First-principles data

When Pt3RuNb4 [Pmmm, No. 47] is calculated with r2SCAN meta-GGA, the average imaginary part of the interband relative permittivity (800–2500 nm) is 30. We ran r2SCAN meta-GGA on Fe2CeSi2 [I4/mmm, No. 139] and found that its average imaginary part of the interband relative permittivity (800–2500 nm) is 40. When SnHfAs2 [P-6m2, No. 187] is calculated with r2SCAN meta-GGA, the average imaginary part of the interband relative permittivity (800–2500 nm) is 20. We ran r2SCAN meta-GGA on Al4Mn5Ti [P4/mmm, No. 123] and found that its average imaginary part of the interband relative permittivity (800–2500 nm) is 25. We ran r2SCAN meta-GGA on Zn2IrZr3 [P-3m1, No. 164] and found that its average imaginary part of the interband relative permittivity (800–2500 nm) is 42. When Pd6PtZn5 [Immm] is calculated with r2SCAN meta-GGA, the average imaginary part of the interband relative permittivity (800–2500 nm) is 31. We ran r2SCAN meta-GGA on Mg8Ca3Sr [R3m, No. 160] and found that its average imaginary part of the interband relative permittivity (800–2500 nm) is 37. When CoPuBC [P4/nmm, No. 129] is calculated with r2SCAN meta-GGA, the average imaginary part of the interband relative permittivity (800–2500 nm) is 34. When BiLaLi [P6_3/mmc, No. 194] is calculated with r²SCAN+rVV10, the average imaginary part of the interband relative permittivity (800–2500 nm) is 17. We ran r2SCAN meta-GGA on Ga4Ru5Ta [P4/mmm, No. 123] and found that its average imaginary part of the interband relative permittivity (800–2500 nm) is 21. When Pt4La2GeP3 [P-4m2, No. 115] is calculated with r2SCAN meta-GGA, the average imaginary part of the interband relative permittivity (800–2500 nm) is 23. When InHg2Li2 [P4/mbm, No. 127] is calculated with r2SCAN meta-GGA, the average imaginary part of the interband relative permittivity (800–2500 nm) is 51.